DFT results

Q: What does LAK give for BeSiSb$_2$(110) surface [I$\bar{4}$2d] (10.2 Å thick film)?
A: The E$_{vac}$ − E$_{CBM}$ is 4.54 eV.

Task: estimate the HSE06 result for a neutral In monovacancy in InGaTe$_3$ [P1] (30-atom host supercell).
Answer: calculated widest gap in the density of states around E$_F$ 1.379 eV and calculated electronic gap between occupied and empty levels 0.000 eV

Q: What does ωB97X give for Li$_4$Y$_3$LuPt$_4$Ge$_4$ [P$\bar{4}$3m]?
A: The calculated VBM–CBM gap is 4.53 eV.

Task: estimate the r²SCAN result for a Zn atom occupying a Cu lattice site in CsCu$_3$O$_2$ [P$\bar{3}$m1] (site fraction 1/18).
Answer: substitutional energy 0.94 eV

Q: What does LDA give for CrPt$_5$(110) surface [P4/mmm] (3.8 Å thick film)?
A: The WF is 5.64 eV.

Q: What does HISS give for CaPtGe [P2$_1$/c]?
A: The calculated VBM–CBM gap is 0.00 eV.

Q: What does HISS give for SrLa$_5$Au$_6$(010) surface [Cmmm] (7.9 Å thick film)?
A: The N(E) within ~0.2 eV of E$_F$ is 0.700 states/eV per atom.

Q: What does PET-MAD-S 1.6 (machine-learned potential) give for CaZnGa$_3$ [I4mm]?
A: The K$_0$ is 58 GPa.